Simulation summary

Task: estimate the ωB97M-V//ωB97X-D3(BJ) result for the ligand exchange Ti(N(CH3)2)4 + BCl3 → Ti(N(CH3)2)3Cl + BCl2N(CH3)2 in the gas phase (remark: not checked against measurements).
Answer: enthalpy of reaction at 298 K -175.1 kJ mol⁻¹, ΔG of reaction at 100 °C and 1 bar -175.7 kJ mol⁻¹, ΔG of reaction at 200 °C and 1 bar -176.4 kJ mol⁻¹, ΔG of reaction at 300 °C and 1 bar -177.1 kJ mol⁻¹ and ΔG of reaction at 400 °C and 1 bar -177.9 kJ mol⁻¹

Q: What does harmonic transition-state theory on rev-vdW-DF2 give for the dissociation of adsorbed cyclopentadienylaluminium dichloride into adsorbed AlCl2 and adsorbed cyclopentadienyl on the (110) surface of Al/Ir-terminated IrAl (remark: this method missed its lab check on barriers; an adsorbate's ring lies on the surface, and has nearly left its metal)?
A: The lg(k_fwd/s⁻¹) at 200 °C is 5.2, the lg(k_fwd/s⁻¹) at 300 °C is 6.9 and the lg(k_fwd/s⁻¹) at 400 °C is 8.1.

Q: What does RPBE//rev-vdW-DF2 give for an adlayer of atomic C on Ir(100) (1.19 nm² cell) (remark: the surface itself rearranges; lies above a mixture of thinner and denser layers in rev-vdW-DF2; may be far too high, as forms that rebuild the surface were set aside)?
A: The mean formation energy per adsorbate at 13.4 per nm², against CH4(g) and H2(g) is 2.14 eV.

Q: What does r2SCAN on HSE06 geometries give for Au on Zr's site in monoclinic ZrO2 (P21/c) (charge -2, spin 1/2, about C1 symmetry, nucleus: O with 1 Au at 2.09 Å and 3 Zr at 2.09 to 2.24 Å, 2.09 Å from the atom with the most spin)?
A: The eQV_zz/h at the ¹⁷O nucleus is -2.97 MHz and the ∫(ρ↑ − ρ↓) dV over the atom's Voronoi cell is 0.079 electrons.